When the (010) face of CoNiCuAl3 intermetallic (Amm2) (4.1 Å film) is calculated with SevenNet-l3i5 (machine-learned potential), the surface energy is 1.38 J/m2.
We ran SevenNet-0 (machine-learned potential) on Rh3Co2Ru7 intermetallic (P-62m) and found that its shear modulus (Hill average) is 46.28 GPa, its Young's modulus (Hill average) is 129.7 GPa, its highest zone-centre vibration of the computed cell is 238.4 cm⁻¹, its energy of mixing from RhCo3 and RhRu3 in the P-6m2 structure is 54.83 meV/atom, its Poisson's ratio (Hill average) is 0.401 and its longitudinal speed of sound in a polycrystal is 4.936 km/s.
When ordered Sn0.25Si0.75 (P3m1) is calculated with SevenNet-0 (machine-learned potential), the formation energy is 0.13 eV/atom.
We ran r²SCAN+D3(BJ) on a 2D sheet of SnSSe (Pm) (2 layers) and found that its electron affinity is 5.26 eV.
We ran r2SCAN meta-GGA on a neutral Hf vacancy in HfTiSi4 (P21/m) (24-atom cell) and found that its density of states within about 0.4 eV of the Fermi level is 0.279 states/eV per atom.
When Sc3CuS3TeSe (P-6) is calculated with MACE-MPA-0 (machine-learned potential), the shear modulus (Hill average) is 4.69 GPa, the Young's modulus (Hill average) is 13.49 GPa, the highest zone-centre vibration of the computed cell is 348.4 cm⁻¹, the energy of mixing from Sc3CuS3Se2 and Sc3CuS3Te2 in the P-62m structure is -9.446 meV/atom and the Poisson's ratio (Hill average) is 0.439.
When ordered ZnS0.5Se0.25Te0.25(010) surface (Cm) (10.1 Å film) is calculated with DFT (PBE), the computed band gap is 1.90 eV.
We ran DFT (PBEsol) on a 2D sheet of PbSnCl4 (lead tin chloride) and found that its electron affinity is 4.47 eV.